Simulation summary

Formula; Space group; Theory; Remark; Result
orthorhombic AlMo2W; #40; r2SCAN meta-GGA; metallic, and in good metals electrons carry most of the heat; "electronic thermal conductivity by Wiedemann Franz at 300 K 30 W/(m K); bulk over shear modulus 1.79; longitudinal sound speed 6.25 km/s; transverse sound speed 3.53 km/s; mean sound speed 3.93 km/s; Debye temperature 472 K; minimum lattice thermal conductivity 1.2 W/(m K)"
orthorhombic In2Pd3Pt3; #47; r2SCAN meta-GGA; -; "width of hyperbolic range 0.00 eV; mean interband ε2 from 800 to 2500 nm 31"
tetragonal Ba2CuO6W; #139; r2SCAN meta-GGA; -; "mean Bader basin volume (Ba) 21.3 Å³; mean Bader basin volume (Cu) 9.3 Å³; mean Bader basin volume (W) 8.5 Å³; mean Bader basin volume (O) 12.4 Å³"
monoclinic C10H16N4Se3; #4; r²SCAN+rVV10 shifted to the HSE06 gap; -; "refractive index at long wavelengths 1.89; electronic permittivity 3.58; refractive index at 589 nm 1.97; birefringence at long wavelengths 0.311; birefringence at 589 nm 0.364; Abbe number 14"